First-principles data

CsNa2Li9Si12O30 (space group P-1) was studied in r2SCAN+rVV10, where its density equals 2.51 g/cm³ and its cohesive energy equals 5.78 eV/atom.
Ag48HgS23(001) surface (space group Amm2, no. 38) (same facet, different termination) was studied in r2SCAN, where its surface energy equals 0.27 J/m².
Ru2NbO6 (space group C2/m) was studied in r2SCAN (remark: the magnetic order is undecided), where its magnetic moment equals 0.00 μB per atom.
Within r2SCAN+rVV10, NaSnP (space group P3m1) is found to have a volume of 25.3 Å³ per atom.